- CH3NCH2CHN(CH2)CH3 adsorbed on Ni/Si-terminated NiSi(111): RPBE//rev-vdW-DF2 (remark: the same calculation in rev-vdW-DF2 missed its lab check) reaction energy to form it from the gases CH4, NH3 and H2 6.28 eV
- Ru [P63/mmc], Ru vacancy, in a larger cell of 250 sites: DFT-PBEsol (remark: the same calculation in r2SCAN missed its lab check on diffusion in compounds, but not in pure metals) defect formation energy 2.99 eV
- Rh(CH2CHCH2)(CO)2* dissociation into Rh(CO)2* and CH2CHCH2* on Rh(111): r2SCAN+rVV10//rev-vdW-DF2 (remark: this method puts whole depositions too far uphill; the slab's lower magnetic state isn't used) ΔE_rxn (species adsorbed separately) -0.30 eV
- PF3 adsorbed on Co/Si-terminated CoSi(100) precovered with 15.4 Si per nm², 1.56 nm² cell: rev-vdW-DF2 (remark: the layer is metastable) longest intra-adsorbate F-P bond length 1.60 Å
- gaseous MoCl4(OiPr)⁺, singlet, cation of: tetrachloro(isopropoxo)molybdenum: ωB97X-D3(BJ) (remark: the ion is at best metastable) Hirshfeld atomic charge of Mo 0.83 e, lowest Hirshfeld partial charge on any Cl atom -0.04 e, highest Hirshfeld charge on any Cl atom 0.03 e, Hirshfeld charge of the isopropoxy group 0.22 e
- amorphous In-Zn-O with In:Zn = 1:1, O atom (neighbours Zn at 2.06 Å (which has 4 O), In at 2.11 Å (5 O), In at 2.13 Å (5 O), In at 2.15 Å (6 O); 2.65 Å from the defect) at an O vacancy holding one H (charge +1; as H on metal; the missing O was bonded to 3 In and 1 Zn; nearest metals Zn at 2.0 Å, In at 2.2 Å, In at 2.2 Å, In at 2.7 Å and Zn at 3.3 Å): HSE06 ΔSCF on r2SCAN geometries (remark: not checked against measurements; a learned potential made the glass; without the cell's charged background, about 0.2 eV higher per unit of positive charge) core-electron binding energy shift ΔCEBE of O 1s from the O mean in the defect-free film 0.34 eV
- InGaZnO4 (amorphous, low density, 4.75 g/cm³), Ga atom (bonded to 4 O at 1.80 to 1.93 Å), quenched sample no. 5, free of defects: HSE06 on r2SCAN geometries (remark: such values missed their lab check; a learned potential made the glass; the sign means little, as η is near 1) ⁷¹Ga C_Q -24.0 MHz
- amorphous Al2O3 with 7.2 OH per nm², reaction O-H* + AlMe3 → O-AlMe2* + CH4 (AlMe3 = trimethylaluminium) at a full inhibitor layer of aniline (bound by aniline + OH* → C6H6N* + H2O; 4.5 per nm²), less one molecule per cell,, 1.11 nm² cell, gas at 10 Pa: transition-state theory on r2SCAN+rVV10 (remark: not checked against measurements; one patch of a glass that a learned potential made; the slab has a lower form; with estimated vibrations) base-10 logarithm of the Arrhenius A factor for reaction from the adsorbed precursor state in s⁻¹ at 250 °C 9.1, base-10 logarithm of the unimolecular rate constant from the adsorbed state in s⁻¹ at 250 °C 0.2